product complex of the gas-phase protolysis Ru(CH3)Cp(CO)2 + HCl → Ru(CH3)Cl(CO)2 + CpH, spin multiplicity 1
functional: ωB97X-D3(BJ)
Ru-C distance (bond that the reaction breaks): 2.31 Å
Ru-C Mayer bond order (bond that the reaction breaks): 0.81
H-Cl distance (bond that the reaction breaks): 5.49 Å
H-Cl Mayer bond order (bond that the reaction breaks): 0.00
Ru-Cl distance (bond that the reaction forms): 2.41 Å
Ru-Cl Mayer bond order (bond that the reaction forms): 0.72

gaseous Ru(CO)2(tBu-dad), name: dicarbonyl(1,4-di-tert-butyl-1,4-diazabutadiene)ruthenium
functional: ωB97X-D3(BJ)
remark: a ground state's spin is unsure
Ru-C distance (center to ligand): 1.876 Å
Ru-N distance (center to ligand): 2.116 Å
C-Ru-C angle: 85 degrees
smallest C-Ru-N angle: 98 degrees
largest C-Ru-N angle: 177 degrees
N-Ru-N angle: 79 degrees